DFT results

Task: estimate the GGA-PBEsol result for the (110) surface of Rh-Co-Al compound RhCoAl2 (space group Fm-3m) (slab thickness = 8.2 Å).
Answer: surface energy 2.22 J/m2

Task: estimate the HSE06 result for a (010)-oriented film of La-Ag-Al compound La6Ag5Al (parent-cubic {110} orientation, thickness of about 8 Å, with replacement of the outermost silver by zinc).
Answer: E_vac − EF 3.03 eV

Task: estimate the GGA-PBEsol result for the (10-10) surface of Au-Cu-In compound Au2Cu3In (space group P-62m) (slab thickness = 4.2 Å).
Answer: surface energy 1.27 J/m2

Q: What does HSE06 give for a neutral vacancy on the bromine sublattice in Ag3BrI2 (space group Cm) (30 atoms per supercell, pure elements as reference) (remark: doubtful: it includes the strain energy of another functional's geometry)?
A: The defect formation enthalpy ΔHf is 3.35 eV.

Task: estimate the HSEsol result for a (100)-oriented film of K2MgGeSe4 (about 12 Å thick, orientation given in the ordered crystal's axes, with tellurium in place of the outermost selenium).
Answer: E_vac − E_VBM 6.31 eV

Q: What does r²SCAN give for a neutral vacancy on the silver sublattice in Co-Ag-Cu compound CoAgCu5 (space group I4mm) (35 atoms per supercell, pure elements as reference) (remark: doubtful: the cells may be in different spin or electronic states, so their differences needn't come from the stated change)?
A: The defect formation enthalpy ΔHf is -0.14 eV.

Task: estimate the r²SCAN+SOC result for the (10-10) surface of hafnium vanadium arsenide (Hf6VAs2) (space group P-62m) (slab thickness = 12.7 Å) (remark: doubtful: it includes the strain energy of another functional's geometry).
Answer: surface energy 1.53 J/m2

Task: estimate the MACE-MPA-0 (machine-learned potential) result for neutral selenium on the tellurium site (site 1 of 4) in ordered Hf0.5Zr0.5SeTe (space group Pm) (24 atoms per supercell, pure elements as reference) (remark: doubtful: it includes the strain energy of another functional's geometry).
Answer: defect formation enthalpy ΔHf -0.69 eV

Q: What does HSE06 give for the (001) surface of Pd-Al compound Pd2Al (space group Pnma) (slab thickness = 3.9 Å) (remark: doubtful: it includes the strain energy of another functional's geometry)?
A: The surface energy is 1.74 J/m2.

Task: estimate the HSE12 result for a freestanding sheet of ordered MoSe0.5Te1.5 (space group P2/m) (2-layer).
Answer: E_vac − E_VBM 5.54 eV

Q: What does HSE06 give for YMn3AlGa3O12 (space group R-3) (remark: not the ground state)?
A: The aggregate shear-wave velocity VS is 4.521 km/s and the Debye temperature ΘD from the average sound velocity is 702.1 K.

Q: What does PET-OMAD-S (machine-learned potential) give for ZnSnAsSb (space group Cc)?
A: The incompressibility is 50 GPa.

Task: estimate the r²SCAN result for AuAgCuIn3 (space group C2/m).
Answer: calculated band gap 0.00 eV

Task: estimate the HSE06 result for a (110)-oriented film of Nb-Pt compound Nb8Pt (approx. thickness 14 Å, Ta instead of the outermost Nb).
Answer: DOS within ~0.2 eV of EF 0.692 states/eV per atom

Q: What does HSE06 give for the (110) surface of Mg-Zn-Ga compound Mg2Zn3Ga4 (space group Fmmm) (slab thickness = 6.6 Å) (remark: doubtful: the cells may differ in a second way, such as a distortion that only some of them made, so their differences needn't come from the stated change)?
A: The DOS within ~0.2 eV of EF is 0.264 states/eV per atom.

Task: estimate the HSE06 result for the (001) surface of tantalum titanium oxide (TaTi2O6) (space group P42/mnm) (slab thickness = 8.9 Å) (remark: doubtful: it includes the strain energy of another functional's geometry).
Answer: surface energy 1.09 J/m2